Al2CaSb2O7 (space group R32) by r2SCAN, at 300 K with vibrations => r2SCAN volume at 300 K including vibrational effects 15.33 Å^3/atom
Ba3PbSe4 (space group Pm-3m) by r2SCAN+rVV10 => CBM effective mass 0.22 m_e
ThU6O44S8 (space group Fm-3) by r2SCAN => electronic dielectric constant 2.31, min. optical phonon freq. -31 cm^-1, maximum zone-center phonon frequency with LO-TO splitting 1263 cm^-1
NbSr3LiO6 (space group R-3c) by HSE06, of the electrons alone, at long wavelengths => Δn 0.026, refractive index n 1.905
AlZnPS (space group R3m) by PBE => net magnetization 0.00 μB/atom
CdAgLaP2 (space group P3m1) by r2SCAN, of the electrons alone, at long wavelengths => Δn 0.040, refractive index n 3.650
HfH (space group P42/mmc) by PBEsol => logarithmic average phonon frequency ω_log 12.6 meV, λ_ep⟨(ħω)²⟩ 290 meV²
LiLaTe2 (space group R-3m) by r2SCAN+rVV10 => heat of formation -1.59 eV per atom
colquiriite-type GaCaLiF6 by r2SCAN => density ρ 3.53 g/cm^3, decomposition energy ΔE_d (compound minus competing phases) -20 meV/atom, cohesive energy E_c 4.75 eV per atom
PbIrRbH6 (space group R3m) by G0W0@r2SCAN (with r2SCAN's spin-orbit coupling added) => calculated minimum direct band gap (G0W0+SOC) 3.45 eV, calculated energy difference between the lowest direct and fundamental quasiparticle gaps (G₀W₀ including spin–orbit coupling) 0.07 eV
TaInK2Se4 (space group I-42m) by r2SCAN+rVV10 => net magnetization 0.00 μB/atom
IrCaKH6 (space group F-43m) by vdW-DF3-opt2 => heat of formation -0.54 eV per atom